DFT results

HSE06 run on CdZn2SeTe2 (I-4m2), (100) surface, 6.4 Å film finished: computed electronic band gap = 2.11 eV
HSE06+D3 run on barium diselenite (C2/c), ultrathin sheet, 1 layer finished: computed electronic band gap = 4.81 eV